First-principles data

Compound; Space group; Case; Functional; Remark; Substitution energy E_sub [eV]
Cd2HgZn3Se6 (cadmium mercury zinc selenide); Cm; S at the Se position (next to 1 Cd, 2 Hg and 1 Zn), 1 in every 18 substituted; vdW-DF; doubtful: it includes the strain energy of another functional's geometry; -0.32
Mg3Zn5O8 (magnesium zinc oxide); R3m; Sb at the Mg position (site 3 of 3), 1 in every 9 substituted; DFT (LDA); doubtful: it includes the strain energy of another functional's geometry; 5.91
SrSn2Te3; Pmc21; Bi substituting for Sn (6-fold site), 1 in 8; DFT-PBEsol; -; 0.73
Hf-Pd-Sn compound HfPd9Sn2; P4/mmm; Bi at the Sn position, 1 in every 4 substituted; DFT-r2SCAN; -; 1.19
keatite (SiO2); P4_32_12; Fe at the Si position (site 1 of 2), 1 in every 12 substituted; DFT-r2SCAN; doubtful; 6.35
GaAl4P2As3; Cm; Zn at the Al position (site 3 of 4), 1 in every 12 substituted; OFR2; doubtful: it includes the strain energy of another functional's geometry; 1.38
LaRh2Si2N; I4/mmm; P at the N position, 1 in every 5 substituted; DFT-r2SCAN; -; 2.08
SrBi2O6 (strontium bismuth oxide); P-31m; Ge at the Bi position, 1 in every 6 substituted; TM; -; -0.83
Cu10Sn3; P63/m; Ni substituting for Cu (site 1 of 4), 1 in 20; DFT-PBEsol; doubtful; -0.07
Sr2RuCo3Ge4 (strontium ruthenium cobalt germanide); C222; Au at the Co position (site 2 of 3), 1 in every 9 substituted; r2SCAN+rVV10; doubtful: it includes the strain energy of another functional's geometry; -0.24
1T-TiTe2; -; Ta at the Ti position, 1 in every 9 substituted; vdW-DF3-opt1; -; 1.23
TlPbBr3 (thallium lead bromide); Cmcm; Cl at the Br position (2-fold site), 1 in every 18 substituted; DFT-PBEsol; -; -0.17
Zr3GeO8; I-42m; Rh at the Zr position (8-fold site), 1 in every 6 substituted; vdW-DF-cx; doubtful: it includes the strain energy of another functional's geometry; 11.33
BaTiO3; C2221; H substituting for O (site 5 of 5), 1 in 18; MS1; doubtful: it includes the strain energy of another functional's geometry; 4.43
scheelite CaWO4; -; Bi at the Ca position, 1 in every 8 substituted; r2SCAN+rVV10; -; 7.00
Nb4IrPd3Si4 (niobium iridium palladium silicide); Pm; Al at the Si position (site 4 of 4), 1 in every 8 substituted; DFT-PBEsol; -; 0.85
Rb2MnCl4 (rubidium manganese chloride); I4/mmm; I at the Cl position (next to 1 Mn), 1 in every 16 substituted; DFT-PBEsol; -; 0.86
Hf2S2SeTe; Pm; Nb substituting for Hf (next to 2 S, 2 Se and 2 Te), 1 in 8; SevenNet-l3i5+D3(BJ) (machine-learned potential); -; 1.76
Ti2GaN MAX phase; -; Sb at the Ti position, 1 in every 16 substituted; DFT-PBEsol; -; 4.91
In3GaP4; P-4m2; B substituting for Ga, 1 in 4; DFT-PBEsol; -; 1.68
Ru2B3; P63/mmc; Ag substituting for Ru, 1 in 16; DFT-HSE06; -; 4.94
YPd2Al3; P6/mmm; Cd substituting for Al, 1 in 18; SevenNet-0 (machine-learned potential); -; 0.99
Z phase (NbCrN); -; W at the Cr position, 1 in every 8 substituted; PET-OMat-S (machine-learned potential); -; 0.18
Hf-Fe-Pd-Al compound HfFePdAl; I-4m2; Pb at the Al position, 1 in every 8 substituted; DFT-PBEsol; -; 1.76